Computed values

RuO4 on p(2×2)-O/Ru(0001), 0.25 ML O in hcp hollows, non-dissociative adsorption, θ = 0.99 nm⁻² | rev-vdW-DF2 (remark: partly dissociated, with a bond stretched by over 18%; at best metastable, as a reacted form is lower in r2SCAN+rVV10) | min. d(O–Ru), adsorbate O to surface Ru 2.09 angstrom